Calculated properties

| Formula | System | Method | Remark | Distance from La to Si (the 2 nearest Si among the neighbors of La and of its starting site) [Å] | Distance from La to Ge (the nearest Ge among the neighbors of La and of its starting site) [Å] | Distance from La to Si (the 3rd nearest Si among the neighbors of La and of its starting site) [Å] | Distance from La to Si (the 4th nearest Si among the neighbors of La and of its starting site) [Å] |
|---|---|---|---|---|---|---|---|
| zinc-blende Ge$_{0.5}$Si$_{0.5}$ | La$_{Ge}$, ordered approximant, charge state q = -1, La off-centering with interstitial–vacancy pair character | DFT (PBEsol) | from a small supercell, whose images affect the defect strongly | 2.83 | 3.00 | 3.01 | 3.06 |